calcium hexafluorozirconate [P4₂/m] / HSE06 / calculated Eg^dir: 8.85 eV
double perovskite Sr2AlTaO6 [Fm-3m] / r2SCAN+rVV10 / effective mass of electrons: 0.98 mₑ
sodium hexabromoplatinate(IV) [P-3] / r2SCAN+rVV10 / calculated band gap Eg: 1.89 eV
Al₂IrSc [Fm-3m] / PBE / atomic volume: 15.6 A^3/atom